Simulation summary

SiGe (Pmm2), +3% biaxial strain in the (001) plane by rev-vdW-DF2 (remark: doubtful: the gap is so narrow that the bands may be crossed or inverted) -> calculated band gap 0.1 eV [measured: Si0.5Ge0.5 (alloy, amorphous): optical gap = 1.45 eV (film, hydrogenated a-Si,Ge:H, about 50 at.% Ge, glow discharge, Tauc plot)]
germanium monosulfide, 2D form by vdW-DF-C09 -> ionization energy 4.8 eV
Chevrel-phase LiMo₆Se₈ by PET-OMAD-S (machine-learned potential) -> formation energy per atom -0.6 eV/atom
chromium niobium nitride (CrNbN₂) (P-6m2) by MACE-MPA-0 (machine-learned potential) -> C44 92.63 GPa, Hill-averaged Poisson ratio 0.291, longitudinal wave speed cL in a polycrystal 7.867 km s⁻¹, transverse acoustic velocity vT in polycrystalline form 4.271 km s⁻¹, elastic-constant Debye temperature TD 661.9 K
PdPt₅GeSi₅ (Pmm2) by GGA-PBE (remark: doubtful: it includes the strain energy of another functional's geometry) -> formation energy per atom -0.5 eV/atom
octalithium plumbate (R-3), -0.8% uniaxial strain along [0001] by SevenNet-0+D3(BJ) (machine-learned potential) -> total energy per atom referenced to zero strain 0.235 meV atom⁻¹, σ (uniaxial, tension positive) -1.020 GPa
MgAlCH (P4/mmm) by SevenNet-l3i5 (machine-learned potential) -> average volume per atom 10 Å³ per atom
Ge₂SSe (Pmn2₁) by DFT-LDA (remark: without LO-TO splitting) -> highest phonon wavenumber at q = 0 (without LO–TO splitting) 290 1/cm